First-principles data

DFT-PBEsol predicts that Ba2SrTiMoO8 in R3m (remark: doubtful: the cell and its end members may not have kept one structure) has a ΔH_mix relative to Ba3TiMoO8 (R3m) and Sr3TiMoO8 (R3m) of 13.89 meV per atom.